DFT results

## CH₃CH₂OH* → CH₂CH₂OH* + H* on Rh(111) already carrying 3.0 × 10¹⁴ PF₃/cm², simulation cell of 1.01 nm² in the surface plane
harmonic transition-state theory on RPBE//rev-vdW-DF2 results
log10 of the backward rate constant in s⁻¹ (300 °C, per site at unit coverages): 8.0

## α-cristobalite SiO₂(101) with a single-silanol density of 4.9 nm⁻², band of the Si-O stretch of O bonded to Mo and Si (mixed with the Mo-O stretch of O bonded to Mo and Si; one mode per cell) at the reacting site after the step O-MoCl4* + H2S → O-MoCl3(SH)* + HCl (earlier: MoCl5 binds at O-H and loses Cl as HCl), lateral cell size 1.6 nm²
GGA-PBEsol results
remark: not checked against measurements; the product may have lower forms
infrared intensity (per cell, field normal to the surface): 460 km/mol